DFT results

ReV in Pm-3m was studied in r²SCAN, where its formation enthalpy equals -0.44 eV per atom.

AsGa3InSb3 in Amm2 (cell parameters taken from InAl3AsSb3) was studied in GGA-PBEsol (remark: doubtful), where its k (589 nm) equals 1.839.

Within r²SCAN, RhCo3Ag in R3m is found to have a mean atomic volume of 13.0 Å³/atom.

GeHf2O8Si in Pmma was studied in r²SCAN, where its orientationally averaged effective hole mass (harmonic average) equals 1.773 m_e.